r²SCAN gives IrAu₁₅Al₃₂ (space group #229) a net magnetization of 0.00 μ_B/atom.
r²SCAN predicts that a (010)-oriented Co₂FeN₃ surface (space group #44) (remark: on (010), O next to Co, H to N) has a DFT-r2SCAN reaction barrier for H₂O dissociation from the adsorbed molecular precursor of 0.44 eV, a r2SCAN transition-state energy for H₂O dissociation of -0.36 eV and a DFT-r2SCAN energy of side-by-side H₂O dissociation products of -0.47 eV.